{"formula": "decomposition of adsorbed Rh(CH2CHCH2)(CO)2 to adsorbed Rh(CO)2 and CH2CHCH2 over Al/Rh-terminated RhAl(110) with 15.8 preadsorbed rhodium atoms per square nanometer", "case": "1.01 nm² cell", "xc": "r2SCAN+rVV10//rev-vdW-DF2", "remark": "the same calculation in rev-vdW-DF2 missed its lab check on clean surfaces' barriers; the saddle is mainly another motion than the bond's breaking; it binds differently on the clean surface", "transition-state destabilisation relative to the clean surface, both energies referenced to the gas (positive = less stable) [eV]": -0.05}
{"formula": "the reaction Al(CH3)* → Al* + CH3* on Al-terminated Al3Ta(110) precovered with 17.2 Al per nm²", "case": "1.4 nm² cell", "xc": "harmonic transition-state theory on r2SCAN+rVV10//rev-vdW-DF2", "remark": "the same calculation in rev-vdW-DF2 missed its lab check on clean surfaces' barriers; the surface itself rearranges; the saddle has no imaginary mode on a rigid slab", "log10 of the reverse rate constant in s⁻¹ at 300 °C, per site at unit coverages": 12.1}
{"formula": "amorphous SiOₓ with x = 1.75 (modelled as Si40O70)", "case": "reaction Si-O + HBr → Si-Br + H-O of one molecule with one Si-O bond, lowest found in a search over such bonds", "xc": "PBE0-D3(BJ) on r2SCAN+rVV10 geometries", "remark": "barely checked against measurements; the glass is a bond-switching model; probably about 0.2 eV too low, to judge by coupled cluster on molecules", "TS energy (relative to the isolated molecule and bare glass) [eV]": 0.28}
{"formula": "TiSi2 (titanium disilicide)", "sg": "Fddd", "case": "freestanding 0.62 nm (010) film, with a the shortest axis and c the longest, 9 atomic layers, both faces Si-terminated and cut 0.72 Å above the next Ti layer, with 4.9 N atoms/nm² adsorbed in an ordered layer on the top face, 300 K, current along [10-1]", "xc": "PBEsol on rescaled r2SCAN geometries", "remark": "not checked against measurements; partly reconstructed from the ideal cut", "ballistic conductance per unit width at E − EF = -0.2 eV [G₀/nm]": 2.26, "ballistic conductance per unit width at E − EF = -0.1 eV [G₀/nm]": 2.00, "ballistic conductance per unit width at E − EF = +0.1 eV [G₀/nm]": 3.19, "ballistic conductance per unit width at E − EF = +0.2 eV [G₀/nm]": 2.83}
{"formula": "baddeleyite-type hafnium dioxide", "case": "hafnium-site titanium paired with hafnium-site aluminum, charge -1, atom: Ti with 7 O at 1.89 to 2.32 Å, part of the defect", "xc": "r²SCAN", "net Bader charge on Ti in the ground state [e]": 2.31}
{"formula": "Al (aluminium)", "sg": "Fm-3m", "case": "pair of substitutional Mn and Ti atoms on the Al sublattice, 108-site supercell, 3.92 Å apart, on lattice sites 3.99 Å apart, sharing 4 host neighbours", "xc": "r²SCAN", "relaxation volume change ΔV_rel on pairing [Å3]": 0.5, "maximum displacement d_max of the host atoms [Å]": 0.05, "q_Bader(Mn) [e]": -0.32, "minimum Mn-Al distance [Å]": 2.77, "off-centre shift of manganese relative to its lattice site [Å]": 0.04, "q_Bader(Ti) [e]": 0.91}
{"formula": "F-terminated amorphous Al2O3 (7.2 F nm⁻²)", "case": "surface Al atom (bonded to 4 O and F, and to O of the adsorbate; 1.8 Å below the adsorbate-free surface's top heavy atom) beside intact adsorbed H2O2, coverage 0.90 per nm²", "xc": "r2SCAN ΔSCF on r2SCAN+rVV10 geometries", "remark": "its lab check passed, but had no case like this; one small patch, and a learned potential made the glass; the surface is metastable, as it has a lower form; a bond of the surface opens", "ΔBE(Al 2p3/2) vs. the substrate peak [eV]": 0.70, "initial-state contribution to the Al 2p3/2 core-level shift relative to the substrate peak [eV]": 0.49, "relaxation contribution to the Al 2p3/2 chemical shift with respect to the substrate peak [eV]": 0.21}
{"formula": "cyclo[C(CHCH3)CHCHCHCH]* → cyclo[C(CHCH2)CHCHCHCH]* + H* on the Al-terminated (10-11) surface of Ni2Al3", "xc": "rev-vdW-DF2", "remark": "this method missed its lab check", "energy barrier for the surface reaction from the adsorbed initial state [eV]": 1.27, "transition-state energy referenced to the vapor-phase reactant [eV]": -1.59}
{"formula": "Al3Sc (scandium trialuminide)", "sg": "Pm-3m", "case": "Ru substituting for Sc at the (111) coherent twin boundary, a mirror twin", "xc": "RPBE on rescaled r2SCAN geometries (VASP)", "remark": "not checked against measurements; the reference site may not be converged; a lower structure may be missing", "segregation energy at the site closest to the fault plane (negative = bound) [eV]": -0.033, "E_seg at the most stable site near the fault, negative for binding [eV]": -0.231}
{"formula": "α-quartz germanium oxide", "case": "oxygen-site fluorine paired with germanium-site aluminum, charge +1, spin 1/2, about C1 symmetry, nucleus: O with 1 Al at 1.82 Å and 1 Ge at 1.84 Å, with the most spin", "xc": "PBEsol on HSE06 geometries", "remark": "HSE06, which gave the structure, may spread the hole too far", "isotropic part of the ¹⁷O hyperfine tensor [MHz]": -19.4, "¹⁷O anisotropic HFCC A_aniso (A∥ = A_iso + 2A_aniso) [MHz]": -76.8, "eQV_zz/h at the ¹⁷O nucleus [MHz]": -5.93, "site spin magnetisation (Voronoi-cell integration) [electrons]": 0.520}
{"formula": "amorphous InGaZnO4 capped with amorphous SiO2 (model no. 2)", "case": "O atom (bonded to 1 Zn at 1.91 Å and 2 In at 2.10 to 2.23 Å; 2.7 Å from the defect's centre; 1.5 Å into the amorphous InGaZnO4 from the interface) at Cu on Ga's site with added H (charge 0; spin moment 1 μB; 3.6 Å into the amorphous InGaZnO4 from the interface) in a stack", "xc": "HSE06", "remark": "one small model of the interface; a lower structure may be missing", "ground-state intrinsic atomic orbital (IAO) charge on the oxygen atom [e]": -1.04}
{"formula": "aqueous reaction in which H2SO5 oxidizes SiH3-H at its Si–H bond", "case": "3 further explicit waters, etchant at 1 mol/L, its parts already together, one-step oxidation", "xc": "PBE0-D3(BJ)/SMD//B3LYP-D4", "remark": "this method missed its lab check; the change with temperature is unreliable; B3LYP-D4 and ωB97M-V disagree, so the saddle may be misplaced", "lg(k/s⁻¹) per bond from Eyring theory at 80 °C and c(preassociated etchant) = 1 mol/L": -6.3, "lg(k/s⁻¹) per bond from Eyring theory at 130 °C and c(preassociated etchant) = 1 mol/L": -4.7}
{"formula": "Ga-Zn-O in the amorphous phase (Ga:Zn at. ratio 1:5)", "case": "O atom (neighbours Zn at 1.89 Å (which has 4 O), Zn at 1.96 Å (4 O), Zn at 1.99 Å (4 O), Zn at 2.00 Å (4 O)), defect-free, quenched sample 1, 1 eV broadening, energy scale calibrated to ZnO's measured peak", "xc": "r2SCAN with a full core hole", "remark": "such values missed their lab check; a learned potential made the glass", "leading-edge position of the O K-edge XAS at σ_abs = 0.25 Mb [eV]": 532.48, "O K-edge XAS intensity-weighted average energy (IWAE, 528–548 eV) [eV]": 538.69, "position of the 1st of 2 absorption peaks at the O K edge [eV]": 534.5, "position of the 2nd of 2 oxygen K-edge absorption peaks [eV]": 543.5}
{"formula": "Ti5Si3", "sg": "P63/mcm", "case": "B trapped at a vacancy of Si, B next to 9 Ti", "xc": "r2SCAN+rVV10 on rescaled r2SCAN geometries", "remark": "not checked against measurements", "ZPE-uncorrected E_bind(B_i–vacancy) with attraction taken as positive [eV]": 1.83, "B–vacancy binding energy (relative to interstitial B, positive for attraction, with r2SCAN ZPE correction) [eV]": 1.86}
{"formula": "amorphous mixed oxide of indium, gallium and zinc in the atomic proportions 1:4:1", "case": "O atom (bonded to 1 In and 2 Ga; 3.20 Å from the defect) at an O vacancy (charge +2; the missing O was bonded to 3 Ga; nearest metals Ga at 2.4 Å, Ga at 2.8 Å, Ga at 2.9 Å, Ga at 3.2 Å and Ga at 3.3 Å)", "xc": "r²SCAN", "remark": "such values missed their lab check; a learned potential made the glass; includes a lasting rearrangement of the glass", "¹⁷O quadrupolar coupling constant C_Q [MHz]": 5.21, "η (EFG)": 0.66}
{"formula": "(101) surface of α-cristobalite SiO2 with 4.9 Q³ silanols/nm²", "case": "those unreacted O-H bonds that were held in place (4 per cell) around the step O-HfCl3* + iPrOH → O-HfCl2(OiPr)* + HCl (earlier: HfCl4 binds at O-H and loses Cl as HCl), 1.6 nm² cell", "xc": "finite-field PBEsol", "remark": "not checked against measurements; another conformer than in r2SCAN+rVV10; the product may have lower forms; each bond is taken as a local mode", "total stretching-mode intensity IIR after the reaction step (surface-normal field) [km/mol]": 198}
{"formula": "Ru(CO)5_ad → Ru(CO)4_ad + CO_ad on Ru-precovered RuAl(100) (Al-term., 22.3 Ru_ad/nm²)", "case": "1.61 nm² cell", "xc": "harmonic transition-state theory on r2SCAN+rVV10//rev-vdW-DF2", "remark": "the same calculation in rev-vdW-DF2 missed its lab check on clean surfaces' barriers; the program warned about an electronic state; the search may have missed a lower arrangement of the layer; no saddle was found on the path; may be too fast, as any rise to the separated fragments isn't counted", "log10 of the probability of reaction per surface impingement from the gas at 300 °C": 0.0}
{"formula": "(111) face of silicon with Br at a coverage of 0.9 nm⁻² substituting for H in an original termination of one H per outermost atom", "case": "recoil ejection of SiBr from the surface, kick along the outward normal to the group SiBr as a whole, which has 3 Si-Si bonds to the surface and whose Si lies 2.26 Å below the highest atom, 1.15 nm² cell at 0 K, one trajectory after a recoil of 18.78 eV", "xc": "r2SCAN molecular dynamics", "maximum restoring force on SiBr [eV/Å]": 4.82, "increase in SiBr height at maximum force F_max [Å]": 1.13, "polar emission angle of SiBr on clearing the surface [°]": 0, "E_trans,∥(SiBr) on clearing the surface [eV]": 0.00, "rovibrational kinetic energy of SiBr as it clears the surface [eV]": 0.13, "total kinetic energy of the slab atoms at the moment the SiBr comes clear [eV]": 0.80}
{"formula": "OH⁻ attack on an In(OH)2(H2O)-PH2 cluster representing InP with In–P bond rupture in aqueous medium", "case": "2 further explicit waters, etchant at 1 mol/L, hydrolysis", "xc": "DLPNO-CCSD(T)/CBS//B3LYP-D4 plus ωB97M-V/SMD solvation", "remark": "this method missed its lab check; the metal has fewer neighbors than in many solids, so may react far more easily than its film; the metal may hold too few waters; ωB97M-V's barriers on metals are below measured ones", "effective activation Gibbs energy at 25 °C (maximum rise above the lowest preceding minimum, reactants included) [kJ/mol]": 108.6, "log10(k_Eyring/s⁻¹) per bond at 25 °C with 1 mol/L etchant": -6.2}
{"formula": "InAlP2", "sg": "P-4m2", "case": "interstitial Mn", "xc": "r2SCAN with HSE06 band edges", "remark": "a lower state may be missing", "q_max (stable charge states) [e]": 2, "lowest thermodynamically stable charge state [e]": 0.00}
{"formula": "GeH(GeH3)2-GeH3 + HF + H3O⁺ in water, Ge-Ge bond cleavage (cluster model of germanium)", "case": "3 further explicit waters, etchant at 1 mol/L, its parts already together, dissociative path", "xc": "ωB97M-V/SMD//B3LYP-D4", "remark": "this method missed its lab check", "electronic energy of the first transition state relative to the separated reactants (Ge-Ge breaks and 2 H transfers) [kJ/mol]": 125.1, "electronic energy of the intermediate relative to the separated reactants (with the bond broken and nothing in its place) [kJ/mol]": 71.7, "electronic energy of the product complex relative to the isolated reactants [kJ/mol]": -22.9}
{"formula": "amorphous In-Ga oxide (In:Ga = 1:1)", "case": "O atom (neighbours Ga at 1.83 Å (which has 5 O), Ga at 1.88 Å (5 O), Ga at 1.99 Å (6 O); 2.65 Å from the defect) at interstitial H (charge -1; as H on metal; nearest metals Ga at 1.5 Å, In at 2.3 Å, Ga at 3.2 Å, In at 3.3 Å and Ga at 3.3 Å)", "xc": "HSE06 on r2SCAN geometries", "remark": "such values missed their lab check; a learned potential made the glass; usually not the lowest form at this charge", "¹⁷O quadrupolar coupling constant C_Q [MHz]": 4.53, "η (EFG)": 0.67}
{"formula": "β-Si3N4(0001) with 6.0 NH2/nm² and 6.0 NH/nm²", "case": "band of the Si-N stretch of NH2 bonded to Hf and Si (3 modes per cell) at the reacting site after the step N-H* + HfI4 → N-HfI3* + HI, 1.5 nm² cell", "xc": "PBEsol", "remark": "not checked against measurements; the product may have lower forms; rough, from few k-points", "infrared intensity per cell, sum of the two in-plane polarizations [km/mol]": 640}
{"formula": "gas-phase reaction RhCl3F3 + HCl → RhCl4F2 + HF", "xc": "PW6B95-D3(BJ)//ωB97X-D3(BJ)", "remark": "the same calculation in ωB97M-V missed its lab check on transition metals' reaction enthalpies; a ground state's spin is unsure; a species has a lower, rearranged form", "enthalpy of reaction at 298 K [kJ/mol]": -75.3}
{"formula": "hydroxylated (0001) surface of hexagonal La2O3 with 10.0 OH groups per square nanometer", "case": "band of the O-H stretch of weakly hydrogen-bonded OH bonded to three La (the lower in wavenumber of 2 such; one mode per cell), 1.2 nm² cell", "xc": "PBEsol", "remark": "one of several forms of this termination", "average interatomic distance in the bonds that stretch [Å]": 0.983}
{"formula": "amorphous mixed oxide of indium, gallium and zinc in the atomic proportions 2:1:3", "case": "O atom (bonded to 3 Zn; to 1 In and 3 Zn without the defect; 1.49 Å from the defect) at interstitial H (charge +1; as a hydroxyl; nearest metals In at 2.4 Å, Zn at 2.4 Å, Zn at 2.5 Å, Zn at 2.6 Å and Zn at 2.7 Å)", "xc": "r²SCAN", "remark": "not checked against measurements; a learned potential made the glass; without the cell's charged background, about 0.2 eV higher per unit of positive charge; with the core hole its sign may differ", "initial-state O 1s core-level shift (CLS) from the mean O binding energy in the defect-free film [eV]": 0.01, "defect-induced initial-state shift in the O 1s binding energy of the same atom [eV]": -0.22}
{"formula": "VN", "sg": "P-6m2", "case": "In migration by the vacancy mechanism, on V's site, paired with a vacancy of V, rich limits set by the pure elements or spontaneous vacancies, ignoring other compounds", "xc": "PBEsol on r2SCAN geometries", "remark": "the same calculation in r2SCAN missed its lab check; a structure wasn't relaxed in its final electronic state; diffusion in real samples may be far faster", "activation energy of diffusion with equilibrium vacancies, V-rich [eV]": 6.84, "activation energy of diffusion with equilibrium vacancies, N-rich [eV]": 4.09}
{"formula": "5-atom Zn cluster on the bare, p(2×2)-reconstructed Ge(100) surface with buckled dimers", "case": "lowest form found, unreacted with the surface", "xc": "PBEsol", "remark": "the same calculation in r2SCAN+rVV10 missed its lab check; may include a change of the surface itself", "reaction energy for cluster(N) → cluster(N−1) + isolated adatom, all adsorbed [eV]": 0.76}
{"formula": "In-Zn-O in the amorphous phase (In:Zn at. ratio 2:1)", "case": "O atom (bonded to 3 In; 2.58 Å from the defect) at an O vacancy with one H 3.1 Å away (charge -1; as H on metal; the missing O was bonded to 3 In; the metals nearest to the vacant site are In at 1.5 Å, In at 2.1 Å, In at 2.4 Å, Zn at 2.4 Å and In at 3.6 Å)", "xc": "HSE06 on r2SCAN geometries", "remark": "such values missed their lab check; a learned potential made the glass; it may ionize in a larger cell; metals trap two of the electrons, and in HSE06 such forms are almost never as stable as charge +1; includes a lasting rearrangement of the glass", "¹⁷O quadrupolar coupling constant C_Q [MHz]": 4.90}
{"formula": "fluorinated bixbyite Y2O3(111), with 3.1 F per nm²", "case": "reaction Y(NMe2)* + 2 F* → Y vacancy + YF2(NMe2)(g) at a top Y atom (originally bonded to 3 O and 3 F), 1.94 nm² cell", "xc": "rev-vdW-DF2//r2SCAN+rVV10", "remark": "not checked against measurements", "E_des(etch product) [eV]": 7.19}
{"formula": "Si2H6* → SiH3SiH2* + H* on Mo3Si(110), Si-terminated, 3.0 CO nm⁻² precoverage", "case": "1.35 nm² cell", "xc": "r2SCAN+rVV10//rev-vdW-DF2", "remark": "the same calculation in rev-vdW-DF2 missed its lab check on clean surfaces' barriers; an adsorbate has partly split; the saddle has no imaginary mode on a rigid slab", "energy barrier for the surface reaction from the adsorbed initial state [eV]": 0.02, "reverse activation energy relative to the separately adsorbed products [eV]": 0.49}
{"formula": "bare Mo(110)", "case": "band of the symmetric Mo-O stretch of O bonded to C and two Mo (mixed with the Mo-C stretch of C bonded to Co, three Mo and O; one mode per cell) at the reacting site after the step CoCp(CO)2 → Co(C5H5)(CO)* + CO*, 1.1 nm² cell", "xc": "r2SCAN+rVV10", "remark": "such values missed their lab check in r2SCAN+rVV10; the product may have lower forms", "harmonic frequency ω [cm-1]": 350, "vibrational wavenumber in the harmonic approximation with hydrogen exchanged for deuterium [cm-1]": 353}